compound; space group; theory; median energy of optical transitions [eV]
Pb2 S4 Sn1 Zn1; Pm; DFT-r2SCAN; 4.640
In1 Mg2 O6 Sb1; R3; DFT-PBEsol; 8.567